First-principles data

r2SCAN+rVV10 on rescaled PBEsol geometries predicts that a large single-layer 2D island on the (110) terrace of Cu (Fm-3m, No. 225) (0 K equilibrium island shape based on [1-10]-, [1-12]- and [001]-oriented steps, unreconstructed) (remark: this method missed its lab check; not converged with the slab's thickness or the k-mesh; sensitive to numerical error, as the lowest step costs so little) has an island width ratio w_max/w_min of 7.55, a fraction of the island perimeter made up of steps along [1-10] of 88 %, a fraction of the island perimeter made up of steps along [1-12] of 2 % and a fraction of the island perimeter made up of steps along [001] of 10 %.

r2SCAN+rVV10//rev-vdW-DF2 gives CH2NH* → CH2* + NH* on Al/Ir-terminated IrAl(110) (remark: not checked against measurements) a reaction energy E_rxn, non-interacting separate adsorbates of 0.05 eV.

RPBE ΔSCF on r2SCAN+rVV10 geometries gives a Hf atom (bonded to 4 I, and to 4 Ir of the surface) of intact adsorbed HfI4 on bare Ir(111) (coverage 0.98 per nm²) (remark: not checked against measurements; partly dissociated, with a bond stretched by over 18%; at best metastable, as a reacted form is lower; less sure for a transition metal in a compound) a hafnium 4f7/2 core-electron binding energy shift (ΔCEBE) from Hf bonded to 4 I in gaseous HfI4, after addition of the work function of the surface without adsorbate of -2.21 eV.

one-shot HSE06 on r2SCAN+rVV10 orbitals and geometries predicts that a freestanding (011)-oriented HfO2 thin film 8 cation layers thick, cut from the ferroelectric orthorhombic Pca2_1 phase (c-axis polarization, per 37 Å² cell: 1 extra OH⁻ on the positive side, 1 extra H⁺ on the negative side) (remark: not checked against measurements) has a γ_surf (mean of both faces, relative to the crystal and free H2O at 0 K) of 1.13 J m-2, a relative energy ΔE taking the bulk m-phase (P21/c) and isolated H2O at 0 K as zero of 400.0 meV per cation and an energy of the uncleaved crystal above the bulk monoclinic phase (space group P21/c) of 71.9 meV per cation.

HSE06 on r2SCAN+rVV10 geometries predicts that polar orthorhombic (Pca21) HfO2 with V on 6.25% of the cation sites and N on 3.12% of the anion sites (stress-free boundary conditions, one quasirandom Hf30V2O62N2 simulation cell, whole-cell polarization switching that swaps polar and spacer layers) has a theoretical bandgap (at the transition state) of 3.97 eV.

scalar-relativistic r2SCAN gives an isolated neutral Rh–Ba atom pair (spin treatment: unrestricted, state: lowest found) a ⟨S²⟩(R = 1.4 Å) of 0.75, a ⟨S²⟩(R = 1.5 Å) of 0.75, a ⟨S²⟩(R = 1.6 Å) of 0.75, a ⟨S²⟩(R = 1.8 Å) of 0.75, a ⟨S²⟩(R = 2 Å) of 0.75 and a ⟨S²⟩(R = 2.2 Å) of 0.75.

r2SCAN+rVV10 gives an O atom (in HMoO3; bonded to Mo, and to Ga of the surface) of the adsorbed product of the step O-MoO2Cl* + H2O → O-MoO2(OH)* + HCl (earlier: MoO2Cl2 binds at O-H and loses Cl as HCl) on non-crystalline InGaZnO4 carrying 6.9 OH per nm² of surface (adsorbate coverage of 0.86 per nm²) (remark: one small patch, and a learned potential made the glass; the surface is metastable, as it has a lower form; the product may have lower forms) a d(O–Mo) of 1.73 angstrom, a length of the O-Ga bond to the substrate of 2.19 angstrom and a height along the surface normal, measured from the adsorbate-free slab's topmost heavy atom of -1.6 angstrom.

harmonic transition-state theory on rev-vdW-DF2 predicts that the reaction Ru(tmm)(CO)3* → Ru(CO)3* + tmm* on Ru/Si-terminated CsCl-type RuSi(110) (tmm: trimethylenemethane) (remark: this method missed its lab check on barriers; the saddle is mainly another motion than the bond's breaking) has a log10 of the forward rate constant in s⁻¹ at 200 °C of -2.5, a log10 of the forward rate constant in s⁻¹ at 300 °C of 0.0, a log10 of the forward rate constant in s⁻¹ at 400 °C of 1.8, a 300 °C reverse rate constant per site at unit coverages, log10(k/s⁻¹) of -16.7 and a log10 of the reaction probability per incident gas molecule at 300 °C of -12.8.

r2SCAN+rVV10 gives the etch step (*Si)SiF3 + HF(g) + NH3(g) → *SiH + NH3(g) + SiF4(g) (HF breaking the last Si-Si back bond, with NH3 as the proton's relay; once the site has reacted with 2 HF) on Si(110), with one H on each top Si atom (1.25 nm² cell) (remark: may include the relief of strain in an etched pit) a vibrational zero-point energy of the separated products relative to that of the separated reactants of 0.02 eV.

rev-vdW-DF2 gives c-[C(CH(CH3)2)CH2CH2CH(CH3)CHCH] adsorbed on Ru(10-15) (remark: this method missed its lab check) an energy of formation from CH4(g) and H2(g) of 5.24 eV.

LC-ωPBE-D3(BJ)/SMD//B3LYP-D4 predicts that the cleavage of the Ge–Te bond by aqueous OH⁻ in the GeH2(OH)-TeGeH3 cluster model of GeTe (3 more waters included explicitly, 1 mol dm⁻³ etchant, proceeds directly with no adduct) (remark: this method missed its lab check) has a complexation free energy at 25 °C (reactant complex minus separated reactants) of 10.7 kJ/mol, a Gibbs free energy of the transition state (Ge–O formation, Ge–Te cleavage) relative to the separated reactants at 25 °C of 52.6 kJ/mol and a ΔG of the product complex vs. separated reactants (25 °C) of -22.1 kJ/mol.

r2SCAN+rVV10 predicts that a Cl atom (no bond to the surface; accepting 2 H bonds from N, accepting an H bond from O) of reacted HCl (split into Cl (with no bond to the surface) and H (on N)) on amorphous Si2N2O with 1.7 NH2, 3.4 OH and 3.4 NH per nm² (coverage 0.85 per nm²) (remark: one small patch, and a learned potential made the glass; the surface is metastable, as it has a lower form; other products may be lower) has a minimum H···A hydrogen-bond distance with this atom as acceptor A and N as donor of 1.91 angstrom, a H···acceptor distance of the hydrogen bond accepted from O of 2.32 angstrom and a height along the surface normal, measured from the adsorbate-free slab's topmost heavy atom of 0.1 angstrom.

r2SCAN+rVV10 predicts that gadolinium- and fluorine-doped TiO2 anatase (1 Gd in place of titanium and 1 F in place of oxygen in 8 formula units) (lowest-energy arrangement identified, zero stress, space group Cm (No. 8)) (remark: not checked against measurements) has an average distance from Ti to its bonded neighbors of 1.937 angstrom, an effective coordination number (ECoN) of Ti of 5.8, an average distance from Gd to its bonded neighbors of 2.247 angstrom and an effective coordination number (ECoN) of Gd of 5.7.

r2SCAN gives an O atom (neighbours Zn at 1.93 Å (which has 4 O), In at 2.06 Å (3 O), In at 2.17 Å (5 O); 3.54 Å from the defect) at an O vacancy (charge +1; the missing O was bonded to 3 In; nearest metals In at 1.9 Å, In at 2.1 Å, In at 2.7 Å, Zn at 3.0 Å and Zn at 3.3 Å) in amorphous In-Zn oxide (In:Zn = 1:1) (remark: not checked against measurements; a learned potential made the glass; this form is never the stable one in HSE06) an isotropic ¹⁷O hyperfine constant a_iso of -22.8 MHz, a ¹⁷O HFC tensor principal value of least magnitude of -9.2 MHz, a principal ¹⁷O hyperfine coupling constant of intermediate magnitude of -9.5 MHz and an oxygen-17 principal hyperfine parameter A of largest magnitude of -49.7 MHz.

ωB97X-D3(BJ) gives gaseous PhPO3H2 (name: phenylphosphonic acid) a ZPE correction of 3.450 eV.

PBE0-D3(BJ) on r2SCAN+rVV10 geometries gives the reaction Si-O + NH3 → Si-NH2 + H-O of one molecule with one Si-O bond in amorphous SiO2 of ordinary density, built by bond switching (at one 1.62 Å bond picked as typical, with the attacked Si bonded to 4 O, and the leaving O to 2 Si at an angle of 157° to the bond) (remark: not checked against measurements; the glass is a bond-switching model) an energy of the pre-reaction complex relative to the gas-phase molecule and the bare glass of -0.20 eV.